Simulation summary

Cu diffusion along the coincidence interface of Ru(0001) with O-terminated α-quartz SiO2(0001), matched at 13:4 surface cells, rotated by 13.9°, SiO2 strained by -0.9% and -0.9%; PBEsol (remark: the same calculation in r2SCAN missed its lab check; an idealized interface); activation energy including any defect formation (along [2-1-10]) 1.22 eV; activation energy including any defect formation (along [01-10]) 1.22 eV; activation energy in the easiest direction minus the bulk's -3.80 eV; activation energy in the easiest direction minus the bulk's, plus the segregation energy -4.80 eV
Ti diffusion along the Σ9 (114)[1-10] symmetric tilt grain boundary in bcc Mo; RPBE (remark: the same calculation in r2SCAN missed its lab check); activation energy including any defect formation (along [1-10]) 2.56 eV; activation energy including any defect formation (along [22-1]) 2.96 eV; activation energy in the easiest direction minus the bulk's -1.53 eV; activation energy in the easiest direction minus the bulk's, plus the segregation energy -1.79 eV
B diffusion along the Rh(111)/N-terminated TiN(111) coincidence interface, periodic interface cell with 16:13 surface cells, 13.9° between the lattices, TiN strain -0.4% × -0.4%; PBEsol (remark: the same calculation in r2SCAN missed its lab check; an idealized interface); activation energy including any defect formation (along [-101]) 1.48 eV; activation energy including any defect formation (along [1-21]) 1.48 eV; activation energy in the easiest direction minus the bulk's -0.83 eV; activation energy in the easiest direction minus the bulk's, plus the segregation energy -1.05 eV
W diffusion along the coincidence interface of Ru(0001) with Ta-terminated WC-type TaN(0001), matched at 16:13 surface cells, rotated by 13.9°, TaN strained by 2.2% and 2.2%; PBEsol (remark: the same calculation in r2SCAN missed its lab check; an idealized interface; metastable, as the host can rebuild around the defect); activation energy including any defect formation (along [2-1-10]) 4.47 eV; activation energy including any defect formation (along [01-10]) 4.47 eV; activation energy in the easiest direction minus the bulk's -1.09 eV; activation energy in the easiest direction minus the bulk's, plus the segregation energy -1.22 eV
Re GB diffusion in bcc W (along the Σ3(112)[1$\bar{1}$0] STGB); r2SCAN (remark: this method missed its lab check); activation energy including any defect formation (along [1-10]) 4.92 eV; activation energy including any defect formation (along [11-1]) 4.73 eV; activation energy in the easiest direction minus the bulk's -0.58 eV; activation energy in the easiest direction minus the bulk's, plus the segregation energy -0.83 eV
in-plane diffusion of S in the Σ = 7 (321)[$\bar{1}$11] symmetric tilt grain boundary of Cu (fcc); PBEsol (remark: the same calculation in r2SCAN missed its lab check); activation energy including any defect formation (along [-111]) 1.37 eV; activation energy including any defect formation (along [1-45]) 1.37 eV
F grain boundary diffusion along the Σ9 (221)[1$\bar{1}$0] symmetric tilt boundary in fcc Rh; r2SCAN (remark: this method missed its lab check); activation energy including any defect formation (along [1-10]) 0.53 eV; activation energy including any defect formation (along [11-4]) 2.14 eV; activation energy in the easiest direction minus the bulk's -1.93 eV; activation energy in the easiest direction minus the bulk's, plus the segregation energy -3.16 eV